Calculated properties

Formula, Space group, System, Method, Remark, Result
cobalt disilicide (CoSi₂), Fm3̄m, Ru dopant on a Co site, r²SCAN, not checked against measurements, "formation energy relative to that of Ru's most stable site (extreme Co-rich limit, where a native defect costs no energy) 0.50 eV; formation energy relative to that of Ru's most stable site (extreme Si-rich limit, where a native defect costs no energy) 0.00 eV; formation energy relative to that of Ru's most stable site (chemical potentials midway between their two extremes) 0.03 eV"
isolated slab with 6 metal-atom layers built from bulk ferroelectric Pca21 HfO₂ in the (001) orientation, -, "polar axis c, with 1 × (F⁻ added on the positive face and H⁺ added on the negative face) per 26 Å² cell", HSE06 on r2SCAN+rVV10 geometries, this method missed its lab check; sensitive to the arrangement of H; the k-mesh can miss a band edge, "ionisation energy (from the bulk band edge, polarization's positive face) 7.52 eV; ionisation energy (from the bulk band edge, polarization's negative face) 7.54 eV"
perovskite BaTiO₃ with 6 Ti replaced by Hf in a supercell of 8 formula units, -, "one quasi-random cell, stress-free, space group P4mm", r2SCAN+rVV10, not checked against measurements, effective coordination number of Hf 6; largest displacement of Hf from its ideal site 0.03 Å; mean bond length of Ti 1.956 Å; shortest bond of Ti 1.815 Å; effective coordination number of Ti 5.1; largest displacement of Ti from its ideal site 0.16 Å
the gas-phase dissociative ionization e⁻ + MoF4(NH2) → MoF4⁺ + NH2 + 2 e⁻, -, -, ωB97M-V//ωB97X-D3(BJ), not checked against measurements, thermochemical threshold energy at 0 K 12.49 eV
gas-phase dissociative electron attachment e⁻ + AlH3(NEtMe2) → AlH2(NEtMe2)⁻ + H, -, -, r2SCAN-D4//ωB97X-D3(BJ), not checked against measurements, thermochemical threshold energy at 0 K 3.41 eV
SiHCl(ads) → SiCl(ads) + H(ads) on Si-terminated Mo₅Si₃(110), -, -, r2SCAN+rVV10//rev-vdW-DF2, the same calculation in rev-vdW-DF2 missed its lab check, activation barrier from the adsorbed reactant 0.44 eV
slab of Al₀.₂₅Ga₀.₇₅N with Si₃N₄-covered polar faces, -, N atom (bonded to 2 Al at 1.90 to 1.91 Å and 2 Ga at 1.95 to 1.97 Å; 6.0 Å into the Al0.25Ga0.75N from the interface at the N face (000-1) of Al0.25Ga0.75N) in a stack, PBEsol ΔSCF on HSE06 geometries, atoms' shifts narrowly missed their lab check; one small model of the interface, core-level N 1s binding-energy shift (relative to the mean line inside the Al0.25Ga0.75N) -0.09 eV; initial-state part of the N 1s shift (relative to the mean line inside the Al0.25Ga0.75N) -0.20 eV; final-state (screening) part of the N 1s shift (relative to the mean line inside the Al0.25Ga0.75N) 0.11 eV
surface step cyclo[CH(SiH)CHCHCHCH]* → (Cp)* + SiH* on the Si-terminated C54-TiSi₂(111) surface, -, -, rev-vdW-DF2, this method missed its lab check, activation barrier from the adsorbed reactant 0.54 eV
gaseous CHF2CFCF3, -, -, ωB97M-V//ωB97X-D3(BJ), not checked against measurements, adiabatic electron affinity 2.36 eV
SiCl₃N(CH₃)₂* → N(CH₃)₂* + SiCl₃* on Ni/Si-terminated NiSi(111), -, -, rev-vdW-DF2, not checked against measurements, reaction energy (each species adsorbed separately) -1.07 eV
gaseous HfF3(NMe2)⁻, -, "doublet, anion of: (dimethylamido)trifluorohafnium", ωB97X-D3(BJ), -, Hf-F distance (center to ligand) 1.990 Å; Hf-N distance 2.102 Å; smallest F-Hf-F angle 93 degrees; largest F-Hf-F angle 171 degrees; smallest F-Hf-N angle 91 degrees; largest F-Hf-N angle 136 degrees
H₂ adsorbed on the Ir(211) surface, -, -, detailed balance with unit sticking on r2SCAN+rVV10//rev-vdW-DF2, "the same calculation in rev-vdW-DF2 missed its lab check on binding energies; some starts fell apart, so it may be short-lived", log10 of the desorption rate constant in s⁻¹ (200 °C) 11.5; log10 of the desorption rate constant in s⁻¹ (300 °C) 11.5; log10 of the desorption rate constant in s⁻¹ (400 °C) 11.4
Cu, Fm-3m, Si on Cu's site, r²SCAN, -, relaxation volume (216-site supercell) 0.5 Å³; distance from the defect atom to the nearest Cu atom 2.52 Å; Bader charge of the Si defect atom 0.09 e
a-In-Ga-O (cation ratio In:Ga = 1:5), -, "O atom (bonded to 2 In and 1 Ga; 3.49 Å from the defect) at interstitial H (charge -1; as H on metal; nearest metals Ga at 1.5 Å, Ga at 2.8 Å, Ga at 3.1 Å, Ga at 3.3 Å and In at 3.4 Å)", LAK on r2SCAN geometries, such values missed their lab check; a learned potential made the glass; usually not the lowest form at this charge, quadrupole coupling C_Q of ¹⁷O 3.06 MHz
amorphous In-Ga-Zn oxide (In:Ga:Zn = 1:1:2), -, "In atom (bonded to 5 O; to 6 O without the defect; 2.45 Å from the defect) at an O vacancy (charge 0; the missing O was bonded to 1 In, 1 Ga and 2 Zn; nearest metals Zn at 1.8 Å, Ga at 2.1 Å, In at 2.5 Å, Zn at 2.6 Å and Zn at 2.9 Å)", HSE06 on r2SCAN geometries, "such values missed their lab check, which had only other elements; a learned potential made the glass", quadrupole coupling C_Q of ¹¹⁵In 251 MHz
an isolated pair of neutral V and Se atoms, -, "lowest electronic state found, spin-unrestricted", scalar-relativistic MP2, unlike r2SCAN's, net number of unpaired spins (1 Å apart) 1; net number of unpaired spins (1.5 Å apart) 1
the gas-phase ligand exchange BCl3 + SiH3N(CH3)2 → BCl2N(CH3)2 + SiH3Cl, -, -, ωB97M-V//ωB97X-D3(BJ), not checked against measurements, "activation enthalpy at 298 K (from separated reactants, singlet path) -29.5 kJ/mol"
O_i near the a-HfO₂/a-InGaZnO₄ interface, -, "1.8 Å into the amorphous HfO2 from interface 1, bonded to 3 Hf at charge +2, bonded to 1 Ga + 2 Hf + 1 In at charge -2", HISS, one site in one model; a metastable level in HSE06; the defect moves or rebonds away from this site; its depth differs with its charge; the same calculation in HSE06 missed its lab check, transition level above valence band of amorphous InGaZnO4 (-1/-2) 1.54 eV
monoclinic zirconium(IV) oxide, -, "Re dopant on a Zr site, net spin 0 μB at charge -3 and 1 μB at charge -4, in a metastable form at charge -3", DD-r2SCAN, one charge is never the lowest (negative U); a lower electronic state was found, mass-weighted displacement ΔQ between the charge states (-3/-4) 2.50 amu^½ Å; largest displacement of an atom between the charge states (-3/-4) 0.18 Å
a-Ga-Zn-O (cation ratio Ga:Zn = 5:1), -, "Ga atom (neighbours O at 1.82, 1.87, 1.92 and 1.98 Å; nearest metal Ga at 2.84 Å; 1.67 Å from the defect) at an O vacancy (charge +1; the missing O was bonded to 3 Ga; nearest metals Ga at 1.7 Å, Ga at 1.7 Å, Ga at 1.9 Å, Ga at 3.2 Å and Zn at 3.3 Å)", HSE06 on r2SCAN geometries, a learned potential made the glass; this form is never the stable one in HSE06, net s spin on the atom (in its PAW sphere) 0.031 electrons; net p spin on the atom (in its PAW sphere) 0.032 electrons; net d spin on the atom (in its PAW sphere) 0.014 electrons
"SiO₂ (amorphous, 4.1 surface OH per nm²)", -, "Si atom (in C7H18NSi, which has no bond to the surface; bonded to N and 3 C) of reacted trimethyl(pyrrolidino)silane (turned into C7H18NSi (with H from the slab, with no bond to the surface)), coverage 0.69 per nm²", HSE06 ΔSCF on r2SCAN+rVV10 geometries, "not checked against measurements; one small patch, and a learned potential made the glass; the surface is metastable, as it has a lower form; other products may be lower", core-level Si 2p3/2 binding-energy shift (relative to Si bonded to N and 3 C in gaseous SiMe3(NC4H8)) 1.36 eV
bare (110) face of tungsten, -, "reaction [C5H13O2Si]* + Ru(tmm)(CO)3 → [C5H13O2Si]Ru(tmm)(CO)2* + CO (Ru(tmm)(CO)3 = tricarbonyl(trimethylenemethane)ruthenium) at a full inhibitor layer of trimethoxy(propyl)silane (bound by Si(nPr)(OMe)3 → SiC5H13O2* + CH2O* + ½ H2; 2.0 per nm²), 1.48 nm² cell", r2SCAN+rVV10, not checked against measurements; an unconfirmed saddle, transition-state energy (relative to the separated reactants) 1.33 eV; activation barrier (from the adsorbed state) 2.02 eV
interstitial H in a stack of monoclinic HfO2(010) between TiN(001) electrodes, -, "3.1 Å inside the electrode from interface 1, 9.4×10¹³ per cm²", HSE06, one site in one model; only its sign was checked against measurements, shift of the electron barrier (positive if the effective work function rises) 0.02 eV
conversion of adsorbed CHCHO and adsorbed oxygen into adsorbed CHCO and adsorbed OH on Mo(111), -, -, optB88-vdW//rev-vdW-DF2, the same calculation in rev-vdW-DF2 missed its lab check, activation barrier from the separately adsorbed reactants 1.65 eV
ZrNi₂Si₂, I4/mmm, -, PBEsol, not checked against measurements, squared Drude plasma energy (along a) 21.2 eV²; squared Drude plasma energy (along c) 39.9 eV²
polar o-ZrO₂ with 3.12% of the cations replaced by Sr and 1.56% of the O sites left vacant as compensation, -, "(111) film at +1% biaxial strain, one quasi-random Zr31SrO63 cell, uniform polarization reversal through the tetragonal structure", PBEsol, not checked against measurements, "switching barrier 28.9 meV per formula unit; energy of the reversed state relative to the start, with the dopants left in place 18.2 meV per formula unit; spontaneous polarization (half the charge switched along c) 46.6 μC/cm²"
gas-phase dissociative ionization e⁻ + WCl5(NCMe) → WCl4(NCMe)⁺ + Cl + 2 e⁻, -, NCMe: acetonitrile, r2SCAN-D4//ωB97X-D3(BJ), not checked against measurements, thermochemical threshold energy at 0 K 9.95 eV
gaseous SEt2, -, -, PBE0-D3(BJ), -, S-C distance (centre to ligand) 1.807 Å; intrinsic atomic orbital charge on the central S 0.07 e; Bader charge on the central S -0.02 e
aqueous-phase reaction of F⁻ with Si(GeH₃)(OH)₂-H (SiGe cluster model) that breaks the Si-H bond, -, "3 further explicit waters, etchant at 1 mol/L, an alternative to the lowest path found, associative path", r2SCAN-D4/SMD//B3LYP-D4, this method missed its lab check, Gibbs energy barrier at 25 °C (largest rise from the reactants or any minimum reached first) 51.9 kJ/mol
"clean Si0.75Ge0.25(001)-2×1, strained to the lattice of Si (−1.0%)", -, "reaction SiH2Cl2(g) → SiHCl2* + H* (dissociative adsorption) at the two atoms of one dimer (bare Ge and bare Ge), 2.36 nm² cell", transition-state theory on r2SCAN+rVV10, this method missed its lab check on barriers; one random arrangement of the alloy, "log10 of the rate constant of crossing the barrier in s⁻¹ (from the adsorbed state, 800 °C) 9.4; log10 of the rate constant of crossing the barrier in s⁻¹ (from the adsorbed state, 1000 °C) 9.8"
"4H-SiC:Bi (P63mc, [Bi] = 3.0×10²¹ cm⁻³, 6.25% of C sites)", -, "periodic array of neutral dopants, site beside 4 Si (hexagonal), at the undoped r2SCAN lattice, site symmetry 3m, no spin-orbit coupling", LAK on r2SCAN geometries, "not checked against measurements; another form is close in energy, and other methods may prefer it; the conduction band edge is ill-defined", shift on doping of the fourth-lowest level into which the conduction band edge splits (minority spin) 0.398 eV; spectral weight of the fourth-lowest level into which the conduction band edge splits (minority spin) 33 %
F atom elimination from SiFBrI upon gas-phase electron capture to leave the SiBrI⁻ anion, -, -, B2GP-PLYP-D3(BJ)//ωB97X-D3(BJ), not checked against measurements, thermochemical threshold energy at 0 K 3.08 eV